{"compound": "hexagonal Ca₃AuAl₃Si₂", "space_group": "P6̄2m", "method": "MACE-MPA-0 (machine-learned potential)", "volume [Å³/atom]": 20.2}
{"compound": "hexagonal TaSi₂C₃", "space_group": "P6₃mc", "method": "DFT-PBEsol", "remark": "without LO-TO splitting", "top zone-centre optical mode [1/cm]": 799}
{"compound": "rhombohedral BeZn₄S₄Te", "space_group": "R3m", "method": "PET-OMAD-S (machine-learned potential)", "frequency of the lowest Γ-point optical mode (negative values denote imaginary frequencies) [1/cm]": 36.82}
{"compound": "orthorhombic Ga₂STe₂", "space_group": "Imm2", "system": "at 6 GPa", "method": "DFT (LDA)", "volume [Å³/atom]": 23.8}
{"compound": "rhombohedral InAl₂", "space_group": "R3̄m", "method": "DFT (r2SCAN)", "theoretical density [g cm⁻³]": 4.040, "lattice parameter a [Å]": 4.292, "lattice constant c [Å]": 13.04, "avg. NN distance at the Al site (7 neighbors) [Å]": 2.839}
{"compound": "orthorhombic Al₄NP₃", "space_group": "Amm2", "method": "PET-MAD-S 1.6 (machine-learned potential)", "θD from the mean sound velocity [K]": 599.3}
{"compound": "rhombohedral BaB₂HfO₆", "space_group": "R3̄", "method": "LAK", "remark": "doubtful: it includes the strain energy of another functional's geometry", "ΔEf [eV atom⁻¹]": -3.30}
{"compound": "hexagonal Ag₃In", "space_group": "P6̄m2", "method": "hybrid DFT (HSE06)", "DOS within ~0.2 eV of EF [states/eV per atom]": 0.186}
{"compound": "tetragonal Sc₃Pd₂Ni", "space_group": "P4/mmm", "method": "r2SCAN+rVV10", "ΔEf [eV atom⁻¹]": -0.77}
{"compound": "tetragonal ThSiSe", "space_group": "I4/mmm", "method": "HSE12s", "volume [Å³/atom]": 23.4}
{"compound": "rhombohedral niobium diboride (NbB₂)", "space_group": "R3̄m", "method": "DFT-PBEsol", "elastic stiffness c13 [GPa]": 108.2, "elastic stiffness c33 [GPa]": 687.8, "elastic stiffness c44 [GPa]": 176.8, "isotropic Poisson ratio (VRH)": 0.256, "longitudinal acoustic velocity (polycrystalline average) [km/s]": 8.412, "transverse elastic wave velocity in the polycrystal [km/s]": 4.817}
{"compound": "orthorhombic Rb₃AgF₄", "space_group": "Immm", "method": "DFT (LDA)", "ΔEf [eV atom⁻¹]": -2.38}
{"compound": "tetragonal zirconium germanate (ZrGeO₄)", "space_group": "I4₁/amd", "method": "LAK", "remark": "doubtful: it includes the strain energy of another functional's geometry", "ΔEf [eV atom⁻¹]": -2.89}
{"compound": "YGaN2", "space_group": "P3m1", "system": "on the lattice of YAlN2", "method": "DFT-PBEsol", "bulk modulus B [GPa]": 149}
{"compound": "orthorhombic CaSn₂Se₂S", "space_group": "Amm2", "method": "hybrid DFT (HSE06)", "ΔEf [eV atom⁻¹]": -0.99}
{"compound": "Mg2GaBiO6", "space_group": "R3", "method": "DFT-PBEsol", "remark": "without LO-TO splitting", "top zone-centre optical mode [1/cm]": 614}
{"compound": "orthorhombic Ir₂RhPt", "space_group": "Pmm2", "method": "PET-OMat-S (machine-learned potential)", "remark": "without LO-TO splitting", "top zone-centre optical mode [1/cm]": 201}
{"compound": "orthorhombic SnMoGe₂", "space_group": "Pmc2₁", "system": "on the lattice of SnPbGe2", "method": "AM05", "total magnetic moment per atom [μ_B/atom]": 0.16}
{"compound": "RuIr2Zn6Pd3", "space_group": "Cmmm", "method": "DFT (r2SCAN)", "mean interatomic distance between ruthenium and its 8 nearest neighbouring atoms [Å]": 2.590}
{"compound": "MgCu2GeSe4", "space_group": "I-42m", "system": "+3% uniaxial strain along [001], other dimensions held", "method": "DFT (r2SCAN)", "frequency of the lowest Γ-point optical mode (negative values denote imaginary frequencies) [1/cm]": 64.25}
{"compound": "α-krypton difluoride", "space_group": "I4/mmm", "system": "at 6 GPa", "method": "HSE06+D3", "calculated minimum direct band gap [eV]": 5.293}
{"compound": "rhombohedral Rb₄SnP₂", "space_group": "R3̄m", "method": "DFT-PBEsol", "DOS within ~0.2 eV of EF [states/eV per atom]": 1.219, "arithmetic mean of the Voigt and Reuss shear moduli [GPa]": 5.92, "Hill-averaged Young's modulus [GPa]": 15.17, "elastic stiffness c11 [GPa]": 24.72, "elastic stiffness c12 [GPa]": 10.51, "elastic stiffness c13 [GPa]": 6.37}
{"compound": "Sn2PtS4Se2", "space_group": "P3m1", "method": "r2SCAN+rVV10", "hole eff. mass (directional harmonic avg.) [m_e]": 1.244}
{"compound": "Ag4Cu", "space_group": "Immm", "method": "DFT (LDA)", "remark": "doubtful: it includes the strain energy of another functional's geometry", "ΔEf [eV atom⁻¹]": 0.09}
{"compound": "TaNbCu3Al3", "space_group": "P4mm", "method": "hybrid DFT (HSE06)", "volume [Å³/atom]": 14.8}
{"compound": "α-AlF3", "space_group": "R-3c", "observed": "band gap 11.0 eV (approximate value)", "method": "DFT (LDA)", "calculated band-gap energy [eV]": 8.05}
{"compound": "tetragonal AuAg₂Zn", "space_group": "P4/mmm", "method": "DFT-PBEsol", "direction-averaged resistivity scaling figure of merit (ρ0λ) [10⁻¹⁶ Ω m²]": 8.938, "product of resistivity and electron mean free path in the ab plane [10⁻¹⁶ Ω m²]": 8.864, "ρ0λ along c [10⁻¹⁶ Ω m²]": 9.089, "isotropic Poisson ratio (VRH)": 0.384, "longitudinal acoustic velocity (polycrystalline average) [km/s]": 3.756, "transverse elastic wave velocity in the polycrystal [km/s]": 1.629}
{"compound": "CaFeOS", "space_group": "Cmc21", "system": "on the lattice of CaCoOS", "method": "hybrid DFT (HSE06)", "highest spin magnetic moment among all atomic sites [μB]": 3.254}
{"compound": "Au3AsS4", "space_group": "Pmn21", "method": "DFT-PBEsol", "remark": "without LO-TO splitting", "top zone-centre optical mode [1/cm]": 377}
{"compound": "AlGaP2", "space_group": "P-4m2", "system": "3 + 3 superlattice", "method": "DFT (r2SCAN)", "theoretical density [g cm⁻³]": 3.227, "avg. NN distance rNN [Å]": 2.366, "lattice parameter a [Å]": 3.866, "lattice constant c [Å]": 16.39, "mean interatomic distance between gallium and its 4 nearest neighbouring atoms [Å]": 2.364, "mean interatomic distance between aluminum and its 4 nearest neighbouring atoms [Å]": 2.369}
{"compound": "rhombohedral BaLaTe₂", "space_group": "R3̄m", "method": "r2SCAN+D3(BJ)", "ΔEf [eV atom⁻¹]": -1.96}
{"compound": "tetragonal B₂PAs", "space_group": "P4̄m2", "system": "at 4 GPa", "method": "DFT (r2SCAN)", "lattice parameter a [Å]": 3.266, "lattice constant c [Å]": 4.624, "theoretical density [g cm⁻³]": 4.293, "avg. NN distance rNN [Å]": 1.985, "shortest B–X distance (X in the first shell) [Å]": 1.968, "longest B bond length in the first coordination shell [Å]": 2.035}